Ga migration by the vacancy mechanism in Mo2C (Pbcn) (on Mo's site, paired with a vacancy of Mo, axes a < c < b, rich limits set by the pure elements or spontaneous vacancies, ignoring other compounds) was studied in PBEsol on r2SCAN geometries (remark: the same calculation in r2SCAN missed its lab check; diffusion in real samples may be far faster), where its Mo-rich activation energy for diffusion via equilibrium vacancies equals 5.48 eV and its C-rich activation energy for diffusion via equilibrium vacancies equals 5.17 eV. Fe migration by the vacancy mechanism in Ti5Si3 (P63/mcm) (on Ti's site, paired with a vacancy of Ti, rich limits set by the pure elements or spontaneous vacancies, ignoring other compounds) was studied in optB86b-vdW on r2SCAN geometries (remark: the same calculation in r2SCAN missed its lab check; a lower path may be missing; diffusion in real samples may be far faster), where its Ti-rich activation energy for diffusion via equilibrium vacancies equals 5.41 eV and its Si-rich activation energy for diffusion via equilibrium vacancies equals 4.17 eV. Within PBEsol on r2SCAN geometries, Ta diffusion by exchange with a vacancy in HfB2 (P6/mmm, no. 191) (on Hf's site, paired with a vacancy of Hf, rich limits set by the pure elements or spontaneous vacancies, ignoring other compounds) (remark: the same calculation in r2SCAN missed its lab check; may not be converged with the cell's size; diffusion in real samples may be far faster) is found to have a Hf-rich activation energy for diffusion via equilibrium vacancies of 12.22 eV and a B-rich activation energy for diffusion via equilibrium vacancies of 8.98 eV. Within optB86b-vdW on r2SCAN geometries, La diffusion by exchange with a vacancy in Re (P63/mmc, no. 194) (on Re's site, paired with a vacancy of Re) (remark: the same calculation in r2SCAN missed its lab check on differences between solutes; may not be converged with the cell's size) is found to have a Q with thermal equilibrium vacancies of 4.01 eV and an activation energy of diffusion at a fixed vacancy concentration of 0.67 eV. Within r2SCAN, Rh migration by the vacancy mechanism in TaN (P-62m) (on Ta's site, paired with a vacancy of Ta, rich limits set by the pure elements or spontaneous vacancies, ignoring other compounds) (remark: this method missed its lab check; may not be converged with the cell's size; diffusion in real samples may be far faster) is found to have a Ta-rich activation energy for diffusion via equilibrium vacancies of 6.28 eV and a N-rich activation energy for diffusion via equilibrium vacancies of 3.58 eV. Within PBEsol on r2SCAN geometries, Pt migration by the vacancy mechanism in V2N (P-31m) (on V's site, paired with a vacancy of V, rich limits set by the pure elements or spontaneous vacancies, ignoring other compounds) (remark: the same calculation in r2SCAN missed its lab check; diffusion in real samples may be far faster) is found to have a V-rich activation energy for diffusion via equilibrium vacancies of 5.25 eV and a N-rich activation energy for diffusion via equilibrium vacancies of 3.56 eV. Nb migration by the vacancy mechanism in NiAl (Pm-3m) (on Ni's site, paired with a vacancy of Ni, rich limits set by the pure elements or spontaneous vacancies, ignoring other compounds) was studied in optB86b-vdW on r2SCAN geometries (remark: the same calculation in r2SCAN missed its lab check; an upper bound; diffusion in real samples may be far faster), where its Ni-rich activation energy for diffusion via equilibrium vacancies equals 3.41 eV and its Al-rich activation energy for diffusion via equilibrium vacancies equals 2.35 eV. Bi diffusion by exchange with a vacancy in MoP (P-6m2, no. 187) (on Mo's site, paired with a vacancy of Mo, rich limits set by the pure elements or spontaneous vacancies, ignoring other compounds) was studied in PBEsol on r2SCAN geometries (remark: the same calculation in r2SCAN missed its lab check; a structure wasn't relaxed in its final electronic state; a saddle isn't fully relaxed; an upper bound; diffusion in real samples may be far faster), where its Mo-rich activation energy for diffusion via equilibrium vacancies equals 6.06 eV and its P-rich activation energy for diffusion via equilibrium vacancies equals 4.54 eV.